Calculated properties

beta-silicon nitride, $\mathrm{Rh_{i}}$, charge +2, spin 1/2, about Ci symmetry, nucleus: N with 3 Si at 1.78 to 1.80 Å and 1 Rh at 2.29 Å, 2.29 Å from the atom with the most spin, mean of 2 alike, the lower in isotropic coupling's size of 2 such by DD-PBE0 on HSE06 geometries → isotropic ¹⁴N hfcc 3.03 MHz, axial part b of the ¹⁴N hyperfine interaction (A∥ = a$_{iso}$ + 2b) 0.52 MHz, Voronoi spin population of the atom 0.004 electrons
WO$_{3}$ glass, one H2 molecule, at one cell's bottleneck, centred 3.45 Å from the nearest atom of the undisturbed glass, closest contact H to O 3.09 Å by PBE0-D3(BJ) on r2SCAN+rVV10 geometries (remark: not checked against measurements; a learned potential made the glass; its cells are open ones, with large voids; the top is approximate, as no saddle converged) → permeation energy barrier ΔE$_{perm}$ (top of the easiest pathway through the glass, with the free gas as zero) -0.07 eV, diffusion barrier (highest point on the lowest-barrier path through the glass, relative to the lowest-energy site) 0.13 eV
Si$_{2}$N$_{2}$O (disilicon dinitride oxide) (space group #36), nearest-neighbor $\mathrm{C_{N}}$–$\mathrm{N_{O}}$ pair, charge -1, spin 1/2, about C1 symmetry, nucleus: C with 3 Si at 1.79 to 1.82 Å, part of the defect and with the most spin by hybrid DFT (HSE06) → ¹³C isotropic hyperfine parameter a$_{iso}$ 57.7 MHz, axial component b of the carbon-13 hyperfine tensor (A∥ = a + 2b) 64.1 MHz, Voronoi spin population of the atom 0.751 electrons, s-orbital spin population in the atom's PAW sphere 0.020 electrons, p contribution to the site's PAW-sphere spin magnetisation 0.358 electrons
atomic Cl adsorbed on Ru/Si-terminated CsCl-type RuSi(110) precovered with 14.4 Si per nm², 0.97 nm² cell by r2SCAN+rVV10//rev-vdW-DF2 (remark: the same calculation in rev-vdW-DF2 missed its lab check on clean surfaces; the surface itself rearranges) → adsorption energy E$_{ads}$ (negative = bound) -3.46 eV, coverage-induced change in adsorption energy from the clean surface (positive if weaker) -0.39 eV
α-cristobalite SiO2(101) with 4.9 single silanols per nm², band of the Si-O stretch of OH bonded to Si (mixed with the motion of the slab's own bonds; bend of OH bonded to Si; 6 modes per cell) at the reacting site after the step O-SiMe3* + WF6 → O-WF5* + SiMe3F (earlier: SiMe3(NMe2) binds at O-H and loses NMe2 as HNMe2), 1.6 nm² cell by r2SCAN+rVV10 (remark: the product may have lower forms) → mean bond distance of the stretching bonds 1.620 angstrom, Cartesian interatomic force constant along the bond 28.1 eV/Å², weight of the assigned motion in the band 68 %
bixbyite indium(III) oxide (space group #206), $\mathrm{Si_{O}}$, charge +4, Si relaxed off the site, like an interstitial beside a vacancy, no free-carrier scattering, 1e20 defects/cm³ by r2SCAN + T-matrix and Boltzmann transport (remark: this method missed its lab check on dopants that give free carriers; the defect's scattering is probably a little low) → average phonon-defect relaxation rate 1/τ at 0.5 THz, force-constant change only 1.4 ns⁻¹, average phonon-defect relaxation rate 1/τ at 1 THz, force-constant change only 35 ns⁻¹, average phonon-defect relaxation rate 1/τ at 1.5 THz, force-constant change only 300 ns⁻¹, average phonon-defect relaxation rate 1/τ at 2 THz, force-constant change only 270 ns⁻¹, average phonon-defect relaxation rate 1/τ at 3 THz, force-constant change only 210 ns⁻¹, average phonon-defect relaxation rate 1/τ at 4 THz, force-constant change only 180 ns⁻¹
amorphous Ga-Zn oxide (Ga:Zn = 5:1), O atom (bonded to 2 Ga and 1 Zn; 2.31 Å from the defect) at interstitial H (charge -1; as a hydroxyl; nearest metals Ga at 2.3 Å, Ga at 2.3 Å, Zn at 3.0 Å, Ga at 3.0 Å and Ga at 3.1 Å) by DFT (r2SCAN) (remark: such values missed their lab check; a learned potential made the glass; the structure isn't a minimum in HSE06; metals trap two of the electrons) → ¹⁷O quadrupole coupling constant (C_Q) 5.53 MHz, asymmetry η$_{Q}$ of the quadrupole coupling tensor 0.61
a Si vacancy near the interface of SiO2 on 4H-SiC(1-100), 1.9 Å into the 4H-SiC from interface 1, at a site bonded to 4 C by DFT (r2SCAN) (remark: one site in one model; a metastable level in HSE06; the defect moves or rebonds away from this site; a broken-symmetry spin state; the same calculation in HSE06 missed its lab check) → (0/-1) charge transition level above the VBM of 4H-SiC 1.79 eV
Ga vacancy near the interface of coherently strained In$_{0.5}$Ga$_{0.5}$As on InP(001), 8.1 Å into the In0.5Ga0.5As from interface 1, at a site bonded to 4 As by hybrid DFT (HSE06) (remark: one site in one model; one charge is only metastable; the defect moves or rebonds away from this site; not converged with the cell's size; this method missed its lab check; includes rebonding) → optical (vertical) defect level for charge +2 → +1, referenced to the valence band edge of In$_{0.5}$Ga$_{0.5}$As 0.08 eV, E$_{rel}$ (q: +2 → +1, after the vertical transition) 0.63 eV, ΔQ (+2/+1) 34.8 amu^½ Å
In in place of one Si atom 5.0 Å below the Ni/Si-terminated NiSi(010) surface, axes b < a < c by BEEF-vdW on rescaled rev-vdW-DF2 geometries (remark: the same calculation in rev-vdW-DF2 missed its lab check on pure metals) → reaction energy of In-for-Si substitution by InH$_{3}$ gas, with 3/2 H$_{2}$(g) and solid Si as by-products -0.54 eV
the reaction RhHF5* + H* → RhF5* + H2* on Rh(111) by harmonic transition-state theory on r2SCAN+rVV10//rev-vdW-DF2 (remark: the same calculation in rev-vdW-DF2 missed its lab check on barriers; the path's real top is probably higher; probably too high; only an estimate, as no saddle converged; the slab's lower magnetic state isn't used) → log10(k$_{f}$/s⁻¹) at 200 °C, per site at unit coverages 10.0, log10(k$_{f}$/s⁻¹) at 300 °C, per site at unit coverages 11.3, log10(k$_{f}$/s⁻¹) at 400 °C, per site at unit coverages 12.3, log10(k$_{rev}$/s⁻¹) at 300 °C, per site at unit coverages 7.9
amorphous In-Ga-Zn oxide (In:Ga:Zn = 1:2:1), O atom (neighbours Ga at 1.83 Å (which has 4 O), Ga at 1.90 Å (3 O), In at 2.22 Å (6 O); 3.27 Å from the defect) at an O vacancy holding one H (charge 0; as H on metal; the missing O was bonded to 1 In, 1 Ga and 1 Zn; nearest metals Ga at 1.8 Å, Zn at 2.2 Å, In at 2.5 Å, Zn at 3.2 Å and Ga at 3.2 Å) by LAK on r2SCAN geometries (remark: not checked against measurements; a learned potential made the glass; this form is never the stable one in HSE06) → ¹⁷O a$_{iso}$ -91.0 MHz, smallest-magnitude principal value of the ¹⁷O hyperfine tensor -81.0 MHz, ¹⁷O hyperfine coupling A$_{yy}$ (intermediate-magnitude principal value) -81.0 MHz, oxygen-17 principal hyperfine parameter A of largest magnitude -113 MHz